Simulation summary

monoclinic ZrO2, H_i–V_O pair, charge -2, spin 1/2, on the O site with 4 Zr at a mean 2.21 Å, about C1 symmetry, nucleus: Zr with 6 O at 2.11 to 2.29 Å, with the most spin by HSE06 (remark: hardly checked against measurements for such a metal; much of the isotropic part may be the PAW potential's error; the isotropic part is numerically unsure by about 3 MHz; the orbital term is left out, and may be large; the isotropic part lacks core polarization) -> ⁹¹Zr isotropic hyperfine coupling constant 29.6 MHz
HfZrO4 (Pc), F on O's site next to interstitial H, polar orthorhombic phase, Hf and Zr in alternate (001) planes, charge +1, spin 1/2, on the O site with 1 Hf and 2 Zr at a mean 2.11 Å, about C1 symmetry, nucleus: Zr with 6 O at 2.10 to 2.40 Å and 1 F at 2.20 Å, with the most spin by PBEsol on HSE06 geometries (remark: hardly checked against measurements for such a metal; this charge is never the stable one; much of the isotropic part may be the PAW potential's error; the isotropic part is numerically unsure by about 3 MHz; the orbital term is left out, and may be large; the isotropic part lacks core polarization) -> ⁹¹Zr isotropic hyperfine coupling constant 47.0 MHz